DFT results

With r²SCAN on r²SCAN+rVV10 geometries, we obtain for the reaction Nb-O + NH3 → Nb-NH2 + H-O of one molecule with one Nb-O bond in non-crystalline Nb2O5 (single 3.39 Å bond picked for low TS energy, attacked Nb 5-fold coordinated by O, leaving O 2-fold coordinated by Nb with its other bonds at 113° and 134° to this one) (remark: the same calculation in r2SCAN+rVV10 missed its lab check on reaction energies; a learned potential made the glass; other bonds change too; the search is unsure in glasses with a metal; the attacked bond doesn't fully break; counted from a lower form of the glass) a reaction energy (from the free gas and the empty glass, negative if favourable) of -0.21 eV.

Calculations on Zr at the Al position in ordered Ga0.75Al0.25P in P-43m (ordered alloy) with r²SCAN with HSE06 band edges (remark: this method missed its lab check on levels) yield a zero phonon line (hole capture at charge 0) of 1.46 eV, a relaxation energy (hole capture at charge 0) of 0.10 eV and an emission width at 300 K (hole capture at charge 0) of 0.17 eV.

With ωB97X-D3(BJ), we obtain for gas-phase ligand exchange between TiI4 and Ga(CH3)3 to form Ti(CH3)I3 and Ga(CH3)2I a transition-state entropy at 298 K and 1 bar (relative to the separated reactants, singlet path, step 2 of 2) of -172.1 J/(mol K) and a zero-point contribution to the transition-state enthalpy (relative to the separated reactants, singlet path, step 2 of 2) of 4.1 kJ/mol.

Calculations on a complex of Y at the Hf position and interstitial H in monoclinic HfO2 in P21/c (spin-polarized, total moment 1 μB at charge state -1 and 0 μB at charge state -2, not the lowest-energy structure but a metastable one at charge state -2) with HSE06 (remark: one charge is never the lowest (negative U); the pair isn't bound at some charges; one charge would lose its carrier to a band; the host also self-traps holes; such values missed their lab check) yield an emission width at 0 K (hole capture at charge -2) of 0.48 eV.